DFT results

ordered Mg<sub>0.4</sub>Cd<sub>0.6</sub>S<sub>0.2</sub>Se<sub>0.8</sub> (11-20) (space group R3m) (4.2 Å thick film) was studied in HSE06, where its calculated minimum direct band gap equals 3.290 eV.

InGaAl8P8Sb2 (space group C2) was studied in r2SCAN, where its average bond length from In to its 4 closest atoms equals 2.628 Å and its average bond length from Ga to its 4 closest atoms equals 2.485 Å.